Computed values

1. MnCoCaGe₂(100) slab (I4̄m2, no. 119), slab thickness = 5.9 Å: PBEsol WF 3.9 eV
2. Sr2Cu (I4/mcm), (101) surface, 7.7 Å film: PBEsol γ_surf 0.4 J/m^2
3. AlCrLa₃S₇ (P6₃, no. 173), neutral interstitial O (Oᵢ), supercell size: 24 atoms: r2SCAN net spin magnetisation per cell 8 μ_B, largest local magnetic moment (spin contribution) 3.515 μ_B
4. RuMgCa₂O₆ (C2/m, no. 12): HSE06 density of states N(E) averaged over approximately EF ± 0.4 eV 0.040 states/eV per atom, near-EF spin polarization 94.64 %, largest local magnetic moment (spin contribution) 1.228 μ_B
5. InI₂ (indium(I) tetraiodoindate(III)) (Pnna, no. 52), (001) facet, slab thickness = 16.6 Å: AM05 CBM depth below vacuum 4.0 eV
6. Ca6Sn2O (Fm-3m), (111) surface, 22.5 Å film: r2SCAN WF 3.3 eV
7. RhNiCu2 (C2/m): SevenNet-l3i5 (machine-learned potential) (remark: without LO-TO splitting) highest optical phonon frequency at Γ 257 cm-1
8. ordered Hf₁.₅Zr₀.₅Pt₂GaBi (C2, no. 5): PET-OMAD-S (machine-learned potential) volume per atom 21 Å^3/atom
9. GaIn₂As₃(110) slab (C222₁, no. 20), slab thickness = 17.0 Å: HSEsol computed direct band gap 1.294 eV
10. cubic inverse perovskite Ca₃GeO: PBEsol bulk modulus 63 GPa
11. Rh₃Cr(111) slab (Pm3̄m, no. 221), slab thickness = 8.6 Å: PBEsol WF 5.0 eV
12. FeLaSi₃ (I4mm, no. 107), neutral La vacancy (V_La), supercell size: 25 atoms: r2SCAN (remark: doubtful: the average over energy may be far from the value at the Fermi level itself, and can even change the other way) density of states N(E) averaged over approximately EF ± 0.4 eV 0.539 states/eV per atom
13. Rh₂Ru(112̄0) slab (P3̄m1, no. 164), slab thickness = 6.7 Å: HSE06 (remark: doubtful: it includes the strain energy of another functional's geometry) γ_surf 2.7 J/m^2
14. GaSrN(100) slab (P4/nmm, no. 129), slab thickness = 5.7 Å: r2SCAN computed electronic band gap 0.4 eV
15. SnSi₃CGe₃(112̄0) slab (R3m, no. 160), slab thickness = 7.6 Å: r2SCAN ionization energy 4.9 eV
16. CuScB(100) slab (Cmcm, no. 63), slab thickness = 5.1 Å: PET-MAD-S 1.6 (machine-learned potential) γ_surf 2.4 J/m^2
17. SnPbSSe (P2/m, no. 10), Bi at the Pb position (Bi_Pb) (next to 4 S and 2 Se), site fraction 1/8: PET-MAD-S 1.6 (machine-learned potential) substitution energy E_sub 0.8 eV
18. Au₅Cr₃ (Cmmm, no. 65), Mn at the Cr position (Mn_Cr) (next to 8 Au and 4 Cr), site fraction 1/12: HSE06 (remark: not the ground state; doubtful: it includes the strain energy of another functional's geometry) substitution energy E_sub -0.7 eV
19. Ni3Sb (I4/mmm): EV93 density of states N(E) averaged over approximately EF ± 0.2 eV 0.549 states/eV per atom
20. NbMoS2Se2 (Cm): rVV10 bulk modulus 53 GPa
21. PbBa₂F₆(001) slab (Immm, no. 71), slab thickness = 12.8 Å: HSE06 ionization energy 6.2 eV
22. Al₂In₅N₃As₄ (R3m, no. 160), Sn at the In position (Sn_In) (site 5 of 5), site fraction 1/15: SG4 density of states N(E) averaged over approximately EF ± 0.4 eV 0.084 states/eV per atom
23. ZrCu₂SSeTe (P1̄, no. 2), neutral antisite Se on the Cu sublattice (Se_Cu) (next to 1 Cu, 2 S, 2 Se and 2 Zr), 24-site supercell, all Δμ = 0 relative to the elemental phases: HSE06 (remark: doubtful: it includes the strain energy of another functional's geometry) energy of formation 2.4 eV
24. ordered Zr₀.₅Ti₀.₅N (P4mm, no. 99), Mo at the Zr position (Mo_Zr) (site 4 of 4), 25% Mo doping: HSE06 density of states N(E) averaged over approximately EF ± 0.4 eV 0.335 states/eV per atom